Q: What does DFT-PBEsol give for the (111) facet of cubic Ir6Sc2B in Fm-3m, #225 (thickness t = 4.6 Å)?
A: The vacuum work function is 4.92 eV.

Task: estimate the HSE03 result for the (001) surface of Cr2Hf2C3 in C2/m (4.8 Å film) (remark: doubtful).
Answer: vacuum work function 3.81 eV

Q: What does DFT (LDA) give for the (110) facet of orthorhombic InLa3Ge in Fmmm, #69 (thickness t = 11.6 Å)?
A: The vacuum work function is 3.26 eV.

Task: estimate the DFT-r2SCAN result for the (110) facet of half-Heusler RhHfAs (thickness t = 8.5 Å).
Answer: vacuum work function 3.90 eV

Task: estimate the HLE17 result for the (001) facet of monoclinic Sn4Ag3 in C2/m, #12 (thickness t = 16.6 Å).
Answer: vacuum work function 4.72 eV

Q: What does DFT-PBEsol give for a (100) thin film of Zn4AgNi (~13 Å thick ({001} of the parent tetragonal lattice), outermost Zn replaced by Li)?
A: The vacuum work function is 2.95 eV.

Task: estimate the HSEsol result for the (100) surface of BaPt2As2 in I4/mmm (6.7 Å film).
Answer: vacuum work function 3.94 eV

Q: What does DFT-r2SCAN give for a (100) film of LaAg4Al2 (about 10 Å thick (on the ordered crystal's own axes))?
A: The vacuum work function is 3.84 eV.

Q: What does v2-sregTM give for the (100) facet of tetragonal GaPd2BaSb in P4/nmm, #129 (thickness t = 4.6 Å)?
A: The vacuum work function is 3.19 eV.

Task: estimate the DFT-HSE06 result for a (10-10) thin film of Sc3As2S (~10 Å slab cut parallel to {211} of the cubic parent structure, with Bi occupying the outermost Sc sites) (remark: doubtful).
Answer: vacuum work function 4.18 eV

Task: estimate the DFT-PBEsol result for a (010) thin film of InPt2Y (~9 Å thick, indexed on the ordered crystal's axes, outermost In replaced by Ga).
Answer: vacuum work function 4.13 eV

Q: What does DFT-r2SCAN give for the (100) facet of tetragonal W5Nb4 in I4/mmm, #139 (thickness t = 4.8 Å)?
A: The vacuum work function is 3.84 eV.